DFT results

According to DFT-LDA, a 2D form of rhombohedral VP2S6 (R3, rhombohedral) (1-layer-thick film) has a magnetization M of 0.11 Bohr magnetons per atom.
According to vdW-DF-cx, a (110) thin film of BaVS3 (about 11 Å thick, with tellurium in place of the outermost sulfur) has a magnetization M of 0.09 Bohr magnetons per atom.
At the DFT (PBEsol) level, orthorhombic CrPd5Au6 (Immm, orthorhombic) (remark: not the ground state) shows a magnetization M of 0.33 Bohr magnetons per atom.
According to DFT (PBEsol), monoclinic Pt3Ni7(110) surface (C2/m, monoclinic) (14.0 Å thick film) has a magnetization M of 0.58 Bohr magnetons per atom.
According to DFT (PBEsol), a 2D form of monoclinic V2Pt3S3Se7 (Cm, monoclinic) (1-layer-thick film) has a magnetization M of 0.12 Bohr magnetons per atom.
At the r²SCAN+SOC level, rhombohedral CoNiCu2 (R-3m, rhombohedral) shows a magnetization M of 0.51 Bohr magnetons per atom.
At the BEEF-vdW level, a 2D form of monoclinic VSn2Se6 (C2/m, monoclinic) (2L) shows a magnetization M of 0.11 Bohr magnetons per atom.
At the DFT (r2SCAN) level, a (100) film of Cr4Ru (about 10 Å thick ({210} on the underlying cubic axes), with Ta for the outermost Cr) (remark: doubtful) shows a magnetization M of 0.28 Bohr magnetons per atom.
According to hybrid DFT (HSE06), a (0001) thin film of TaNi3 (about 13 Å thick, with cobalt in place of the outermost nickel) has a magnetization M of 0.23 Bohr magnetons per atom.
According to hybrid DFT (HSE06), a (001) thin film of Cr2TeO6 (about 9 Å thick, with selenium in place of the outermost oxygen) has a magnetization M of 0.70 Bohr magnetons per atom.
According to DFT-LDA, a 2D form of tetragonal PuOI (P4/nmm, tetragonal) (2L) has a magnetization M of 1.67 Bohr magnetons per atom.
At the DFT (r2SCAN) level, Fe2Pt4Pd3 (C2/m) shows a magnetization M of 0.97 Bohr magnetons per atom.